First-principles data

Within RPBE, Cu at the Σ9 (221)[1-10] symmetric tilt grain boundary in fcc Rh (one solute atom per 0.87 nm²) (remark: the same calculation in r2SCAN missed its lab check) is found to have a minimum segregation energy over all sites, relative to a substitutional site in bulk Rh (negative if bound) of -0.11 eV.